Simulation summary

Calculations on YCuOSe [P4/nmm] with DFT (PBEsol) yield an electron band mass of 0.23 mₑ.
With DFT (r2SCAN), we obtain for Rb5HBr3F [Cm] (in the Cs5HBr3F lattice) a lowest q = 0 optical phonon frequency ν_opt (minus sign if imaginary) of -60.50 cm⁻¹, a relative permittivity εr (electronic contribution, averaged over directions) of 2.239 and a n_avg (long-wavelength limit, mean over directions) of 1.496.
Calculations on NaRbBi2Te4 [C2] with r2SCAN+D3(BJ)-ATM yield a hole effective mass (harmonic mean over directions) of 2.027 mₑ.
Calculations on HfZr2WN4 [P2/m] with DFT (PBEsol) yield an enthalpy of formation of -1.5 eV per atom.
With AM05, we obtain for Sc6O (scandium oxide) [P-31m] an enthalpy of formation of -0.9 eV per atom.
Calculations on GaAl3As2Sb2 [P3m1] (+3.38% shear strain between [0001] and [11-20]) with DFT-LDA yield a ΔE vs. the undeformed cell of 2.401 meV per atom and a τ of 0.903 GPa.
With r2SCAN-L, we obtain for AuSn2 [Pnnm] a DOS near EF (about ±0.2 eV) of 0.328 states/eV per atom.
With DFT (r2SCAN), we obtain for the Mg-Cu compound MgCu5 [P6/mmm] a calculated band gap of 0.0 eV.
With DFT (PBEsol), we obtain for ZnTa2S6 (zinc tantalum sulfide) [P4_2/mnm] (remark: doubtful: the cell is unstable against strain in DFT) a C11 of -921.2 GPa, a C12 of 1122 GPa, a C13 of 71.49 GPa, a C33 of 165.9 GPa and a C44 of 38.53 GPa.
Calculations on Ga6P2As3Sb [P-4m2] with DFT-LDA yield a lowest q = 0 optical phonon frequency ν_opt (minus sign if imaginary) of 41.66 cm⁻¹.
Calculations on the Ti-W-Al compound Ti3W2Al [P4/mmm] with hybrid DFT (HSE06) yield a volume of 16 Å³ per atom.
Calculations on ThTlInF6 (thorium thallium indium fluoride) [P-6] (+1.5% (0001) biaxial strain) with hybrid DFT (HSE06) yield a calculated band gap of 3.5 eV.
Calculations on Hf2S3Se [C2/m] with GW (G0W0@PBEsol) yield a calculated direct band gap of 1.592 eV.
Calculations on hexagonal WC (-3% (11-20) biaxial strain) with hybrid DFT (HSE06) yield a DOS near EF (about ±0.2 eV) of 0.099 states/eV per atom, a ΔE vs. the undeformed cell of 61.09 meV per atom and a mean biaxial stress (tension positive) of -31.26 GPa.
With DFT (PBEsol), we obtain for Zr4SnC2Se [P-6m2] a bulk modulus B0 of 148 GPa.
With rVV10, we obtain for galena (PbS) (sheared by +1.5% between the [110] and [001] axes) a lowest q = 0 optical phonon frequency ν_opt (minus sign if imaginary) of 56.25 cm⁻¹.
Calculations on CdHgZn4Se6 (cadmium mercury zinc selenide) [P3m1] with r2SCAN-L yield a volume of 25 Å³ per atom.
With MACE-MPA-0 (machine-learned potential), we obtain for the Pd-Ni-In compound Pd2NiIn4 [R-3m] a volume of 21 Å³ per atom.
Calculations on Al6BP7 [R3m] with hybrid DFT (HSE06) yield an electron band mass of 0.22 mₑ.
With MACE-MPA-0+D3(BJ) (machine-learned potential), we obtain for AsBi3P2 [Cm] a volume of 27 Å³ per atom.
With DFT (PBEsol), we obtain for HfMoGe (hafnium molybdenum germanide) [Pnma] (+0.5% (010) biaxial strain) a lowest q = 0 optical phonon frequency ν_opt (minus sign if imaginary) of 81.57 cm⁻¹.
With DD-r2SCANH, we obtain for Ca2Ge2Te3Se [Pm] a calculated band gap of 2.1 eV.
With PET-MAD-S 1.6 (machine-learned potential), we obtain for CsRb3Na4Se2Te2 [I4mm] a bulk modulus B0 of 19 GPa.
Calculations on NaAlSnO4 [I-4] with DFT (PBEsol) yield a bulk modulus B0 of 44 GPa.
Calculations on GaAl3BAs5 [R3m] (-1.5% (0001) biaxial strain) with hybrid DFT (HSE06) yield an a-axis length of 3.840 Å, a unit-cell parameter c of 48.41 Å, a ρ of 4.320 g/cm^3, an avg. NN distance rNN of 2.321 Å, a minimum distance from Ga to its nearest neighbors of 2.393 Å and a longest center-to-vertex distance in the Ga coordination polyhedron of 2.438 Å.
Calculations on CaNi4O8 (calcium nickel oxide) [R-3m] (+1.5% (0001) biaxial strain) with DFT (PBEsol) yield a calculated band gap of 0.0 eV.
Calculations on ZrSn2SiO8 [Cmm2] with MS0 yield a hole effective mass (harmonic mean over directions) of 1.720 mₑ.
With hybrid DFT (HSE06), we obtain for Cs2PdH2 (cesium palladium hydride) [I4/mmm] a volume of 28 Å³ per atom.
Calculations on LaPt4Pd [F-43m] with DFT (r2SCAN) yield a λep of 0.284 and an electronic mean free path at T = 300 K of 7.412 nm.
Calculations on Sc2TiN (scandium titanium nitride) [Immm] (in the Sc2ZrN lattice) with HSE03 yield a calculated band gap of 0.0 eV.
With r2SCAN+D3(BJ), we obtain for Re2MoS4SeTe [Cm] a ρ of 7.617 g/cm^3, an avg. NN distance rNN of 2.408 Å, an a-axis length of 12.75 Å, a unit-cell parameter b of 3.148 Å, a unit-cell parameter c of 10.07 Å and an interaxial angle β in the conventional cell of 119.9 °.
With evGW0@PBEsol, we obtain for ScYO3 (scandium yttrium oxide) [R-3] a calculated direct band gap of 6.722 eV.